formula	symmetry	method	calculated smallest direct gap [eV]
Al3InO6	R3	r2SCAN	4.517